Calculated properties

Calculations on the β-Si₃N₄(0001) surface with OH and NH densities of 6.0 and 6.0 per nm², after 0.7 HCl per nm² were adsorbed (1.50 nm² supercell) with r2SCAN+rVV10 (remark: from a provisional projection; the starting surface has a lower form) yield a mean ICOHP for H-N pairs where the added H binds to 1 N of -8.65 eV and a mean ICOBI per H–N bond, added H with 1 N neighbors of 0.77.